{"formula": "germanium (Ge)", "case": "substitutional P next to substitutional Al (PGe–AlGe), at the measured lattice, charge 0, C3v symmetry, local vibrational mode: the 2nd highest of 3, 2-fold degenerate", "xc": "r²SCAN", "fractional contribution of the defect's aluminum atom to the kinetic energy of the mode": 0.73, "largest single-atom fractional contribution to the mode kinetic energy among the 3 Ge neighbors 2.45 Å away from the Al of the defect": 0.07, "squared amplitude of the normalized mass-weighted eigenvector on a Ge atom 2.45 Å from the defect Al, 2nd largest of 3 such values": 0.07, "fraction of the mode's kinetic energy on a Ge atom 2.45 Å from the defect's Al atom (3rd largest fraction among 3 such atoms)": 0.07, "fractional contribution of the defect's phosphorus atom to the kinetic energy of the mode": 0.04}
{"formula": "hafnium(IV) oxide (HfO2)", "sg": "Pca2_1, No. 29", "case": "interstitial H next to Ta incorporated on the Hf sublattice (H_i–Ta_Hf), charge -3, C1 symmetry, local vibrational mode: the 2nd highest of 3", "xc": "r²SCAN", "fractional contribution of the defect's hydrogen atom to the kinetic energy of the mode": 0.97}
{"formula": "indium monophosphide (InP)", "case": "vacancy on the In sublattice next to P on the In site (VIn–PIn), charge -1, Cs symmetry, local vibrational mode: the 3rd highest of 10 found about its light atoms", "xc": "r²SCAN", "remark": "further local modes may be missing", "fractional contribution of the defect's phosphorus atom to the kinetic energy of the mode": 0.59, "fraction of the mode's kinetic energy on one P atom 2.28 Å from the defect P atom": 0.14, "fractional contribution to the mode's kinetic energy from one P neighbor 2.29 Å from the defect P (top contributor of 2 such neighbors)": 0.11, "fraction of the mode's kinetic energy on a P atom 2.29 Å from the defect P (smaller fraction of 2 such atoms)": 0.07, "angular deviation from ⟨110⟩ of the motion of the phosphorus atom in the defect [deg]": 23}
{"formula": "4H-carborundum", "sg": "P6_3mc, No. 186", "case": "vanadium incorporated on the Si sublattice next to Si on the C site, 4H polytype, charge +3, Cs symmetry, local vibrational mode: the 4th highest of 4, mostly of atoms other than the defect's Si, in a phonon gap", "xc": "r²SCAN", "greater of the fractional contributions to the mode kinetic energy from the 2 C neighbours 1.92 Å away from the Si of the defect": 0.22, "normalized kinetic energy distribution (KED) weight of the C atom contributing most to the mode out of 3 nearby": 0.17, "modal KE fraction (nearby C, 2nd highest value of 3)": 0.12, "lower of the kinetic energy distribution (KED) fractions for the 2 carbon atoms 1.92 Å from the defect's silicon": 0.10, "mode kinetic energy fraction on the 3rd-largest contributor of 3 nearby C atoms": 0.08}
{"formula": "α-aluminum(III) oxide", "case": "La incorporated on the Al sublattice next to C incorporated on the Al sublattice (LaAl–CAl), charge -1, C1 symmetry, local vibrational mode: the 2nd highest of 2, an asymmetric O-C-O stretch", "xc": "r²SCAN", "fractional contribution of the defect's carbon atom to the kinetic energy of the mode": 0.54, "fraction of the mode's kinetic energy on one O atom 1.35 Å from the defect C atom": 0.17, "fraction of the mode's kinetic energy on one O atom 1.36 Å from the defect C atom": 0.12, "angle between the c axis and the displacement of the defect C atom [deg]": 89}
{"formula": "cubic Sc2O3", "sg": "Ia-3", "case": "F on O's site next to N on O's site, charge -1, C1 symmetry, local vibrational mode: the only one, mainly a stretch of Sc-N", "xc": "r²SCAN", "remark": "may lie within the host's longitudinal optical band", "fractional contribution of the defect's nitrogen atom to the kinetic energy of the mode": 0.59, "fraction of the mode's kinetic energy on a Sc atom 2.02 Å from the defect's N atom": 0.04, "angular deviation from ⟨111⟩ of the motion of the nitrogen atom in the defect [deg]": 13}
{"formula": "aluminium nitride (AlN)", "case": "Li incorporated on the Al sublattice next to B incorporated on the Al sublattice (LiAl–BAl), charge -1, C1 symmetry, local vibrational mode: the only one found about its light atoms, mostly of atoms other than the defect's B and Li, in a phonon gap", "xc": "r²SCAN", "remark": "further local modes may be missing", "fraction of the mode's kinetic energy on one N atom 1.95 Å from the defect Li atom": 0.03}
{"formula": "zinc-blende AlAs", "sg": "F-43m", "case": "C on As's site next to interstitial H, charge 0, C3v symmetry, local vibrational mode: the 6th highest of 9, mostly of atoms other than the defect's H and C, 2-fold degenerate, in a phonon gap", "xc": "r²SCAN", "fractional contribution of the defect's hydrogen atom to the kinetic energy of the mode": 0.03}
{"formula": "gallium monophosphide (GaP)", "case": "interstitial H (H_i), charge +1, C3v symmetry, local vibrational mode: the 4th highest of 4, mostly of atoms other than the defect's H, in a phonon gap", "xc": "r²SCAN", "fraction of the mode's kinetic energy on a P atom 1.42 Å from the defect's H atom": 0.73, "kinetic energy fraction of the mode localized on a Ga atom near the defect": 0.04, "fraction of the mode's kinetic energy on a Ga atom 1.87 Å from the defect's H atom": 0.03, "fractional contribution of the defect's hydrogen atom to the kinetic energy of the mode": 0.02}
{"formula": "molybdenite (moly disulfide)", "sg": "P6_3/mmc, No. 194", "case": "C incorporated on the S sublattice (CS), 2H polytype, at the measured lattice, charge -1, C3v symmetry, local vibrational mode: the highest of 2, 2-fold degenerate", "xc": "r²SCAN", "fractional contribution of the defect's carbon atom to the kinetic energy of the mode": 0.92, "greater of the fractional contributions to the mode kinetic energy from the 2 Mo neighbours 2.04 Å away from the C of the defect": 0.02, "lower of the kinetic energy distribution (KED) fractions for the 2 molybdenum atoms 2.04 Å from the defect's carbon": 0.02}
{"formula": "gallium mononitride (GaN)", "case": "P incorporated on the N sublattice next to Be incorporated on the Ga sublattice (PN–BeGa), charge +1, C1 symmetry, local vibrational mode: the 6th highest of 8, in a phonon gap", "xc": "r²SCAN", "fractional contribution of the defect's beryllium atom to the kinetic energy of the mode": 0.33, "fractional contribution to the mode's kinetic energy from the larger contributor of 2 nitrogen atoms 1.68 Å from the defect's beryllium": 0.21, "fraction of the mode's kinetic energy on one N atom 1.73 Å from the defect Be atom": 0.16, "kinetic energy fraction of the mode localized on a Ga atom near the defect": 0.06, "fraction of the mode's kinetic energy on a P atom 2.14 Å from the defect's Be atom": 0.05, "proportion of the vibrational mode's kinetic energy carried by an N neighbour 1.68 Å away from the Be of the defect (lesser share of 2 such neighbours)": 0.02}
{"formula": "gallium monoarsenide (GaAs)", "case": "Sn incorporated on the Ga sublattice next to N incorporated on the As sublattice (SnGa–NAs), charge -1, C3v symmetry, local vibrational mode: the only one, 2-fold degenerate", "xc": "r²SCAN", "fractional contribution of the defect's nitrogen atom to the kinetic energy of the mode": 0.91, "largest single-atom fractional contribution to the mode kinetic energy among the 3 Ga neighbors 1.93 Å away from the N of the defect": 0.03, "squared amplitude of the normalized mass-weighted eigenvector on a Ga atom 1.93 Å from the defect N, 2nd largest of 3 such values": 0.03, "fraction of the mode's kinetic energy on a Ga atom 1.93 Å from the defect's N atom (3rd largest fraction among 3 such atoms)": 0.03}
{"formula": "rutile germanium(IV) oxide", "case": "N incorporated on the O sublattice next to F incorporated on the O sublattice (NO–FO), charge 0, C2v symmetry, local vibrational mode: the 2nd highest of 2", "xc": "r²SCAN", "remark": "may lie within the host's longitudinal optical band", "fractional contribution of the defect's nitrogen atom to the kinetic energy of the mode": 0.80, "greater of the fractional contributions to the mode kinetic energy from the 2 Ge neighbours 1.80 Å away from the N of the defect": 0.03, "lower of the kinetic energy distribution (KED) fractions for the 2 germanium atoms 1.80 Å from the defect's nitrogen": 0.03, "angle between the c axis and the displacement of the defect N atom [deg]": 0}
{"formula": "wurtzite ZnO", "sg": "P63mc", "case": "S on O's site next to a vacancy of Zn, charge -2, Cs symmetry, local vibrational mode: the 2nd highest of 4 found about its light atoms, in a phonon gap", "xc": "r²SCAN", "fractional contribution of the defect's sulfur atom to the kinetic energy of the mode": 0.58, "fraction of the mode's kinetic energy on a Zn atom 2.23 Å from the defect's S atom": 0.12, "fraction of the mode's kinetic energy on a Zn atom 2.24 Å from the defect's S atom": 0.10, "fraction of the mode's kinetic energy on a Zn atom 2.26 Å from the defect's S atom": 0.02, "angle between the c axis and the displacement of the defect S atom [deg]": 51}
{"formula": "hexagonal lanthanum sesquioxide", "case": "Al incorporated on the La sublattice (AlLa), charge +1, C1 but nearly Cs symmetry, local vibrational mode: the 4th highest of 4", "xc": "r²SCAN", "fractional contribution of the defect's aluminum atom to the kinetic energy of the mode": 0.28, "fraction of the mode's kinetic energy on an O atom 1.80 Å from the defect's Al (largest fraction among 3 such atoms)": 0.21, "fraction of the mode's kinetic energy on one O atom 1.81 Å from the defect Al atom": 0.16, "fraction of the mode's kinetic energy on an O atom 1.80 Å from the defect's Al (2nd largest fraction among 3 such atoms)": 0.13, "proportion of the vibrational mode's kinetic energy carried by an O neighbour 1.80 Å away from the Al of the defect (3rd greatest share of 3 such neighbours)": 0.09, "angle between the c axis and the displacement of the defect Al atom [deg]": 13}
{"formula": "zircon-type ZrSiO4", "case": "interstitial H next to La incorporated on the Zr sublattice (H_i–La_Zr), charge 0, C1 symmetry, local vibrational mode: the 3rd highest of 4, mostly of atoms other than the defect's H, in a phonon gap", "xc": "r²SCAN", "fraction of the mode's kinetic energy on one O atom 0.99 Å from the defect H atom": 0.54, "kinetic energy fraction of the mode localized on a Si atom near the defect": 0.29, "fractional contribution of the defect's hydrogen atom to the kinetic energy of the mode": 0.09}